First-principles data

According to SCAN+rVV10, a neutral N interstitial in WMo3N2 in P-4m2 (24-atom cell) has a density of states within about 0.4 eV of the Fermi level of 0.500 states/eV per atom.
At the r2SCAN-L level, Hf3TaS7Se in P3m1, no. 156 shows a density of states within about 0.4 eV of the Fermi level of 0.235 states/eV per atom.
According to DFT (PBEsol), Ti2V2SiC2 in C2/m, no. 12 has a density of states within about 0.4 eV of the Fermi level of 0.627 states/eV per atom.
According to HSE06 hybrid DFT, ordered Sn0.125Ge0.875 in Pm, no. 6 has a density of states within about 0.4 eV of the Fermi level of 0.030 states/eV per atom.
According to DFT (PBEsol), WNi3Pt3Cu5 in Cm (remark: doubtful: the average over energy may be far from the value at the Fermi level itself, and can even change the other way) has a density of states within about 0.4 eV of the Fermi level of 0.587 states/eV per atom.
According to DFT (PBEsol), the point defect Ta_Nb (14-fold site) in Nb6CP2 in C2/m, no. 12 (1-in-18 replacement) has a density of states within about 0.4 eV of the Fermi level of 0.455 states/eV per atom.
According to r2SCAN+rVV10, the neutral point defect C_i in Sc3CoAl3Sn2 in P31m, no. 157 (27 atoms/cell) has a density of states within about 0.4 eV of the Fermi level of 0.408 states/eV per atom.
According to HSE06+D3(BJ), the neutral point defect V_S (next to 2 Nb and 1 Ta) in Ta2NbMoS8 in Pmm2, no. 25 (24 atoms/cell) has a density of states within about 0.4 eV of the Fermi level of 0.284 states/eV per atom.
According to vdW-DF2, the point defect Ni_Cr in PdCr2Te4 in I41/amd, no. 141 (1-in-8 replacement) has a density of states within about 0.4 eV of the Fermi level of 0.496 states/eV per atom, a spin polarisation near the Fermi level of 18.38 %, a net spin moment of the cell of 18.09 μB and a largest spin moment on one atom of 2.780 μB.
According to DFT (PBEsol), the neutral point defect V_Y (6-fold site) in Y3Si2 in P4/mbm, no. 127 (30 atoms/cell) has a density of states within about 0.4 eV of the Fermi level of 0.778 states/eV per atom.
According to HSE06 hybrid DFT, MoVS2Se2 in P-6m2, no. 187 has a density of states within about 0.4 eV of the Fermi level of 0.153 states/eV per atom, a spin polarisation near the Fermi level of 24.97 % and a largest spin moment on one atom of 1.163 μB.
At the r2SCAN meta-GGA level, the neutral point defect N_i in YPd9In2 in P4/mmm, no. 123 (24 atoms/cell) shows a density of states within about 0.4 eV of the Fermi level of 0.412 states/eV per atom.
At the r2SCAN meta-GGA level, the point defect Si_C in Ti2CO in I41/amd, no. 141 (1-in-8 replacement) shows a density of states within about 0.4 eV of the Fermi level of 0.390 states/eV per atom.
At the OFR2 level, TaNb2B4 in Immm, no. 71 shows a density of states within about 0.4 eV of the Fermi level of 0.291 states/eV per atom.
According to DFT (PBEsol), the point defect Nb_Ta in TaPd5Al in P4/mmm, no. 123 (1-in-4 replacement) has a density of states within about 0.4 eV of the Fermi level of 0.468 states/eV per atom.
At the HSEsol level, the neutral point defect Se_Pt (site 1 of 3) in ordered PtSe1.6Te0.4 in P-3m1, no. 164 (45 atoms/cell) shows a density of states within about 0.4 eV of the Fermi level of 0.199 states/eV per atom.